First-principles data

Formula, Space group, Case, Method, Defect formation enthalpy ΔHf [eV]
AlGaPt2Sr2, C2/c, "neutral point defect Va_Ga, 24-atom host supercell, chemical potentials taken from the elemental phases", DFT (r2SCAN), 1.4